DFT results

Y3Al11 (space group Immm) by r2SCAN meta-GGA -> maximum ρλ over the transport axes 24.6 ×10⁻¹⁶ Ω m²
ZnRh6Cr5 (space group Immm) by r2SCAN meta-GGA -> maximum ρλ over the transport axes 15.6 ×10⁻¹⁶ Ω m²
Cu2Ga3Al (space group P-4m2) by r2SCAN meta-GGA -> maximum ρλ over the transport axes 10.0 ×10⁻¹⁶ Ω m²
SnAl3Y4 (space group Pmm2) by r2SCAN meta-GGA -> maximum ρλ over the transport axes 60.7 ×10⁻¹⁶ Ω m², spin polarization P of the electric current 32 %
Ni3Ti4Sc2N3 (space group C2/c) by r2SCAN meta-GGA -> maximum ρλ over the transport axes 29.2 ×10⁻¹⁶ Ω m²
Be2Hf (space group P6/mmm) by r2SCAN meta-GGA -> maximum ρλ over the transport axes 10.5 ×10⁻¹⁶ Ω m²
Sc4SiC2Bi (space group P-6m2) by r2SCAN meta-GGA -> maximum ρλ over the transport axes 196 ×10⁻¹⁶ Ω m²
GaIrNi14 (space group Amm2) by r2SCAN meta-GGA -> maximum ρλ over the transport axes 11.8 ×10⁻¹⁶ Ω m², spin polarization P of the electric current 42 %
Rh9CrMo2 (space group P4/mmm) by r2SCAN meta-GGA -> maximum ρλ over the transport axes 15.0 ×10⁻¹⁶ Ω m², spin polarization P of the electric current -6 %
Zn5Zr4Mg (space group P4/mmm) by r2SCAN meta-GGA -> maximum ρλ over the transport axes 63.9 ×10⁻¹⁶ Ω m²
MgFe6Ge4 (space group R-3m) by r2SCAN meta-GGA -> maximum ρλ over the transport axes 70.1 ×10⁻¹⁶ Ω m²
RhNbTaTi (space group P4mm) by r2SCAN meta-GGA -> maximum ρλ over the transport axes 18.3 ×10⁻¹⁶ Ω m²
La3Rh7Pt2 (space group R-3m) by r2SCAN meta-GGA -> maximum ρλ over the transport axes 19.1 ×10⁻¹⁶ Ω m²
Mg3ZrZn4 (space group P4/mmm) by r2SCAN meta-GGA -> maximum ρλ over the transport axes 21.9 ×10⁻¹⁶ Ω m²
PtRbP (space group P-6m2) by r2SCAN+rVV10 -> maximum ρλ over the transport axes 384 ×10⁻¹⁶ Ω m²
MoWTa14 (space group P4/mmm) by r2SCAN meta-GGA -> maximum ρλ over the transport axes 5.35 ×10⁻¹⁶ Ω m²
Ga4Pd3La (space group P4/mmm) by r2SCAN meta-GGA -> maximum ρλ over the transport axes 21.8 ×10⁻¹⁶ Ω m²
Cu3YSr2O7 (space group Pmmm) by r2SCAN meta-GGA -> maximum ρλ over the transport axes 300 ×10⁻¹⁶ Ω m²
Ir3TaY2 (space group P6_3/mmc) by r2SCAN meta-GGA -> maximum ρλ over the transport axes 16.6 ×10⁻¹⁶ Ω m²
Au3RhBa8 (space group C222) by r2SCAN meta-GGA -> maximum ρλ over the transport axes 68.6 ×10⁻¹⁶ Ω m²
Sn2Y6AsTe3 (space group C2/m) by r2SCAN+rVV10 -> maximum ρλ over the transport axes 47.1 ×10⁻¹⁶ Ω m²
AuNd2P2O (space group C2/m) by r2SCAN meta-GGA -> maximum ρλ over the transport axes 308 ×10⁻¹⁶ Ω m²
FePd4Cu (space group Cmmm) by r2SCAN meta-GGA -> maximum ρλ over the transport axes 14.2 ×10⁻¹⁶ Ω m², spin polarization P of the electric current 42 %
Cr2La2Ge2N (space group C2/m) by r2SCAN meta-GGA -> maximum ρλ over the transport axes 189 ×10⁻¹⁶ Ω m²
Y2Rh4Ge3 (space group Cmce) by r2SCAN meta-GGA -> maximum ρλ over the transport axes 34.0 ×10⁻¹⁶ Ω m²
Ag2Y2GeSi (space group P-6m2) by r2SCAN meta-GGA -> maximum ρλ over the transport axes 107 ×10⁻¹⁶ Ω m²
Y3Co3Al (space group Cmcm) by r2SCAN meta-GGA -> maximum ρλ over the transport axes 42.5 ×10⁻¹⁶ Ω m², spin polarization P of the electric current 22 %
Ta3NbAu (space group P-1) by r2SCAN meta-GGA -> maximum ρλ over the transport axes 16.8 ×10⁻¹⁶ Ω m²
In8Sn2Bi (space group C2/m) by r2SCAN meta-GGA -> maximum ρλ over the transport axes 16.6 ×10⁻¹⁶ Ω m²
HfTiNi4Al2 (space group P-6m2) by r2SCAN meta-GGA -> maximum ρλ over the transport axes 15.9 ×10⁻¹⁶ Ω m²
CoTiZr4 (space group P4/mcc) by r2SCAN meta-GGA -> maximum ρλ over the transport axes 28.0 ×10⁻¹⁶ Ω m²
SrAuAl2 (space group Cmcm) by r2SCAN meta-GGA -> maximum ρλ over the transport axes 22.6 ×10⁻¹⁶ Ω m²